{"formula": "Ag", "sg": "#229", "xc": "PBE+D3", "remark": "doubtful", "energy relative to fcc [meV per atom]": 37.68}
{"formula": "Cs2IBr", "sg": "#123", "xc": "LDA", "calculated VBM–CBM gap [eV]": 3.3}
{"formula": "NiAs-type MnSe", "sg": "P63/mmc", "case": "+1% uniaxial strain along [1-100]", "measured": "unstrained MnSe (Fm-3m): density 5.55 g/cm³ (288 K); unstrained MnSe (NiAs type, P63/mmc): a = 3.87, c = 6.3 Å (powder, 4.2 K, neutron diffraction)", "xc": "PBE", "lattice constant a [Å]": 3.814, "cell length c [Å]": 6.159, "calculated density [g/cm^3]": 5.770, "average distance from each atom to its closest neighbor [Å]": 2.676, "shortest Se–neighbor distance in the first coordination shell [Å]": 2.676, "largest Se–ligand distance in the first coordination shell [Å]": 2.691}
{"formula": "RuCo2Si6", "sg": "P-3m1", "xc": "LDA", "remark": "without LO-TO splitting", "maximum zone-center phonon frequency (no LO-TO splitting) [cm-1]": 393}
{"formula": "AuCu3Sn4", "sg": "C2/m", "xc": "PET-MAD-S 1.6 (machine-learned potential)", "incompressibility [GPa]": 84}
{"formula": "γ-GeTe", "sg": "Pnma", "xc": "LDA", "remark": "doubtful: it includes the strain energy of another functional's geometry", "total energy with respect to the NaCl-type structure [meV per atom]": 7.42}
{"formula": "HfW3S8", "sg": "#187", "xc": "PBE", "DOS within ~0.4 eV of EF [states/eV per atom]": 0.094}
{"formula": "In2Ge2O7", "sg": "#227", "xc": "r2SCAN", "harmonic average of the effective mass of holes over crystal directions [m₀]": 1.872}
{"formula": "CsCl-type LiAg", "sg": "#221", "measured": "density 5.99 g/cm³ (CsCl type), a = 3.17 Å (β, CsCl type, 298 K)", "xc": "PBE", "calculated density [g/cm^3]": 5.907, "average distance from each atom to its closest neighbor [Å]": 2.757, "lattice constant a [Å]": 3.184, "mean distance d_avg of the 8 nearest atoms from the Li site [Å]": 2.757}
{"formula": "FeCuC2O6", "sg": "#148", "xc": "PBE", "lattice constant a [Å]": 4.708, "cell length c [Å]": 15.34, "calculated density [g/cm^3]": 4.051, "average distance from each atom to its closest neighbor [Å]": 1.465}
{"formula": "FeLi8O5F", "sg": "#173", "xc": "r2SCAN", "maximum atom-resolved spin moment [Bohr magnetons]": 3.960}
{"formula": "half-Heusler TaFeSb", "sg": "F-43m", "xc": "r2SCAN", "calculated minimum vertical band gap [eV]": 1.716}